compound	theory	remark	result	observed
interface between trivanadium silicide and 6H-SiC(0001)	DFT (r2SCAN)	-	interface energy 2.15 J/m²	-
film of pentatungsten trisilicide (110) on tellurium(101̄0)	r²SCAN+rVV10	-	shortest distance across 2.63 Å; interface dipole 0.01 eV	-
Ba₀.₈Al₀.₂O₁.₁–4H-SiC interface	dielectric-dependent PBE0	a learned potential made the glass	calculated insulator gap 4.475 eV	-
I4/mmm MoSi2(101) on P63/mmc PtSn(10-10)	r²SCAN+rVV10	-	work of separation 2.25 J/m²; shortest distance across 2.44 Å; contact potential 0.64 eV	-
junction between SrZr₀.₅Sn₀.₅O₃ and Sr₀.₅Pb₀.₅Hf₀.₇₅Ti₀.₂₅O₃ (substrate: KTaO₃(001))	a dielectric-dependent hybrid+SOC	-	hole barrier from the first layer into the second -1.539 eV; calculated first layer's gap 6.806 eV; calculated second layer's gap 3.700 eV	-
interface between Cr₃Ge and AlGaN₂(0001)	r²SCAN with HSE06 band edges	this method failed its lab check	electron barrier 1.18 eV; hole barrier 3.01 eV	-
MoTe2 on MgPSe3	r²SCAN+rVV10	-	binding energy 14.22 meV/Å²; spacing 3.786 Å; interface dipole 0.052 eV	-
film of platinum silicide (100) on silicon triboride (110)	r²SCAN+rVV10	this method failed a lab check: work of separation	work of separation 2.61 J/m²	-
interface between rhodium silicide and silicon(111), with P segregation	r²SCAN with HSE06 band edges	this method failed its lab check	electron barrier 0.29 eV; hole barrier 0.83 eV	-
YInO3/PbZrO3 on BiScO3(001)	a dielectric-dependent hybrid+SOC	-	hole barrier from the first layer into the second -0.693 eV; calculated first layer's gap 4.778 eV; calculated second layer's gap 3.343 eV	-
bismuth(0001) bonded to lead fluoride (111)	r²SCAN+rVV10 with HSE06 band edges	-	electron barrier 2.39 eV	-
film of Zr₃Al₃C₅(0001) on iridium(111)	r²SCAN+rVV10	-	work of separation 4.34 J/m²; shortest distance across 2.42 Å; contact potential -2.31 eV	-
film of BiTi₈O₇(010) on SrCuAs(101̄2)	r²SCAN+rVV10	this method failed a lab check: work of separation	work of separation 1.19 J/m²	-
titanium dioxide (101) [P4₂/mnm] on top of IGZO(112̄0)	r²SCAN+rVV10 with HSE06 band edges	-	valence offset (film less substrate) 0.62 eV; conduction offset (film less substrate) 1.00 eV	-
junction between indium phosphide and In₀.₈₇₅Ga₀.₁₂₅As₀.₅P₀.₅ (substrate: InP(001))	HSE06+SOC	-	electron barrier from the first layer into the second -0.228 eV; hole barrier from the first layer into the second -0.284 eV; calculated first layer's gap 1.384 eV; calculated second layer's gap 0.872 eV	-
film of Pt₃Te₄(0001) on ruthenium diarsenide (010)	r²SCAN+rVV10	-	shortest distance across 2.70 Å; interface dipole -0.14 eV	-
amorphous Ga0.9La0.1O1.09N0.27 on 4H-SiC	dielectric-dependent PBE0	a learned potential made the glass	calculated insulator gap 4.017 eV	-
Pm-3m ScPd3(110) on Pm-3m Rb3AuO(110)	r²SCAN+rVV10 with HSE06 band edges	this method failed a lab check: a barrier's change between two metals on one substrate	electron barrier -0.25 eV; hole barrier 1.22 eV	-
junction between β-Ga₂O₃ and β-AlGaO₃ (substrate: β-AlIn₀.₂₅Ga₀.₇₅O₃(2̄01))	a dielectric-dependent hybrid+SOC	-	electron barrier from the first layer into the second 0.855 eV; calculated first layer's gap 5.101 eV; calculated second layer's gap 6.120 eV	-
interface between titanium and 4H-SiC(0001̄)	r²SCAN with HSE06 band edges	this method failed its lab check	electron barrier 0.65 eV; hole barrier 2.48 eV	Ti on SiC (4H): Schottky barrier for electrons = 1.3 eV (C-face, hydrogen-terminated before metallization, C-V), Schottky barrier for holes = 2.07 eV (1.2e+16 carriers per cm³, 300 K, p-type, C-V)
interface between scandium and AlGaSb₂(110)	r²SCAN with HSE06 band edges	this method failed a lab check: a barrier's change between two contacts on one III–V crystal; this method failed a lab check: a barrier's change between two nitrides or other such compounds on Si or Ge	electron barrier 0.53 eV; hole barrier 0.32 eV	-
boron phosphide (110) on top of platinum diphosphide (110)	r²SCAN+rVV10 with HSE06 band edges	-	valence offset (film less substrate) -0.04 eV; conduction offset (film less substrate) 0.15 eV	-
largely disordered LaPt/hafnium oxide stack, interfacial oxygen 7 nm⁻²	DFT (r2SCAN)	a learned potential made the glass; this method failed its lab check	effective work function 3.899 eV	-
junction between InAlSb (In fraction 0.625) and In₀.₂₅Al₀.₄₃₇₅Ga₀.₃₁₂₅Sb (substrate: In₀.₆₂₅Al₀.₃₇₅Sb(001))	HSE06+SOC	-	electron barrier from the first layer into the second -0.012 eV; hole barrier from the first layer into the second -0.066 eV; calculated first layer's gap 0.759 eV; calculated second layer's gap 0.680 eV	-